First-principles data

PbSn2S3 (P-3m1), -0.75% uniaxial strain along [1-100] by GGA-PBEsol -> theoretical band gap 0.00 eV
Sc2SbS (Pmmn) by GGA-PBEsol -> B0 83 GPa
HgBe4SeTe4 (Cm), at p = 4.5 GPa by HSE06 hybrid DFT -> cell length a 20.67 Å, cell length b 3.914 Å, c 5.575 Å, ρ 6.303 g cm⁻³, average nearest-neighbor distance 2.355 Å, ⟨dNN⟩ (Be site, 4-fold coordination) 2.360 Å
BaCrS2 (P4/nmm), ↑↑↓↓ spin order by DFT-LDA -> magnetization M 0.00 μB per atom
PtCo2Cu2Al5 (C2/m) by MACE-MPA-0 (machine-learned potential) -> cell volume per atom 13.8 Å^3/atom
Pd6CuAl2 (Fmmm) by GGA-PBEsol -> cell volume per atom 13.9 Å^3/atom
ScCrW4 (Cm) by HSE06 hybrid DFT -> theoretical band gap 0.00 eV
Hg4Se2STe (I-42m) by Stillinger-Weber (force field) -> B0 53 GPa
C18H4I4N4S4 (P-1) by rVV10 -> theoretical band gap 1.36 eV
SrGaSiH (P3m1), +2.4% (10-10) biaxial strain, out-of-plane dimension fixed by MS2 -> ΔE vs. the undeformed cell 7.912 meV atom⁻¹, average in-plane stress (σxx + σyy)/2 (tensile > 0) 2.862 GPa
CdMoF6 (R-3), +0.8% (0001) biaxial strain by PBEsol0 -> maximum atom-resolved spin moment 1.289 Bohr magnetons
NbAu2 (P6/mmm), -1.5% (11-20) biaxial strain by rev-vdW-DF2 (remark: doubtful) -> ⟨vF⟩ 5.658 10⁵ m/s
Ta4CrFe3 (I4/mmm), I4/mmm ordering, 50% unlike pairs by MS1 (remark: doubtful: it includes the strain energy of another functional's geometry) -> relative energy vs. P4/mmm ordering -11.61 meV atom⁻¹
K2TaAlO6 (I4/mmm) by PBEsol+SOC -> density of electronic states g(E) within roughly 0.4 eV on either side of the Fermi level 0.690 states/eV per atom
FeRhPt (P4/nmm) by GGA-PBEsol -> ρ 14.67 g cm⁻³, average nearest-neighbor distance 2.591 Å, cell length a 2.688 Å, c 11.09 Å, ⟨dNN⟩ (Pt site, 12-fold coordination) 2.716 Å
Au2CdSiSe4 (Pmn21) by r²SCAN+D4 (remark: doubtful) -> hole effective mass (harmonic mean over directions) 0.659 m₀